First-principles data

Formula; Symmetry; Method; mh* (harmonic average over directions) [m_e]; VRH shear modulus G [GPa]; Young's modulus (Voigt–Reuss–Hill average) [GPa]; C11 [GPa]; C12 [GPa]
BiSbSSe2; P3m1; optPBE-vdW; 0.362; 13.78; 35.56; 74.73; 23.03